rev-vdW-DF2 predicts that Ru(tmm)(CO)3 adsorbed on Al-terminated RuAl(100) precovered with 1.9 tmm per nm² (1.61 nm² cell, tmm: trimethylenemethane) has a net Bader charge on the adsorbate of -2.58 e and a work function change on adsorption of 0.25 eV.
rev-vdW-DF2 predicts that CH3O on Ru(0001) with 1.3 hfac nm⁻² preadsorbed (1.59 nm² cell, hfac: hexafluoroacetylacetonate) has a net Bader charge on the adsorbate of -0.43 e, a work function change on adsorption of -0.22 eV and a highest harmonic wavenumber of the adsorbate of 3019 cm-1.